Computed values

ordered AlP0.75As0.25 in Amm2 by GGA-PBEsol → mean electron effective mass 0.30 m_e
ordered BiSbSe0.5Te2.5 in Pm by rev-vdW-DF2 (remark: doubtful: the gap is so narrow that the bands may be inverted) → mean electron effective mass 0.12 m_e
AuRbI2Br in P-1 by MS2 → mean electron effective mass 0.12 m_e
ordered Sc0.6Al0.2In0.2N in P2/m by GGA-PBE (remark: doubtful) → mean electron effective mass 0.49 m_e
Ga3Sc5O12 in R3 by r²SCAN → mean electron effective mass 0.62 m_e
SnCSi22 in Amm2 by GGA-PBEsol (remark: doubtful: the gap is so narrow that the bands may be inverted) → mean electron effective mass 0.27 m_e
ordered Sr3Al0.5In0.5N3 in P-6 by PBE+D3(BJ) → mean electron effective mass 0.19 m_e
Al2PAs in Cm by GGA-PBEsol (remark: doubtful) → mean electron effective mass 0.31 m_e